According to PBEsol+SOC, the Mg-Sc-Ir compound Mg3Sc4Ir (space group P4/mmm, No. 123) (remark: doubtful) has a largest atomic spin magnetic moment of 0.038 Bohr magnetons.